First-principles data

PBEsol ΔSCF on r²SCAN+rVV10 geometries gives a surface Hf atom (bonded to 6 O, and to Br of the adsorbate; 1.5 Å below the adsorbate-free surface's top heavy atom; one of 2 alike) beside intact adsorbed SiBr4 on hydroxylated monoclinic HfO₂(-111) surface (2.3 terminal OH/nm², 2.3 bridging OH/nm²) (0.76 nm⁻² coverage) (remark: its lab check passed, but had no case like this; partly dissociated, with a bond stretched by over 18%; at best metastable, as a reacted form is lower; less sure for a transition metal in a compound) a ΔEB(Hf 4f7/2) relative to the substrate line of 0.25 eV.